Computed values

We ran rigid-ion Morse (force field) on Sr7CaTi8O24 (Pm-3m, cubic) (under biaxial strain of -0.5% in the (111) plane) and found that its volume is 11.9 Å³ per atom.

We ran GGA-PBEsol on Sc3C2Br (P-3m1, trigonal) and found that its volume is 15.4 Å³ per atom.